{"formula": "indium niobate", "sg": "I-4m2, tetragonal", "xc": "SCAN+rVV10", "calculated band gap E_g [eV]": 2.40}